Au3La (space group Fm-3m)
functional: vdW-DF-cx
heat of formation: -0.65 eV atom⁻¹

PtMoSe2Te2 (space group P3m1)
functional: PBE
remark: doubtful: it includes the strain energy of another functional's geometry
heat of formation: -0.12 eV atom⁻¹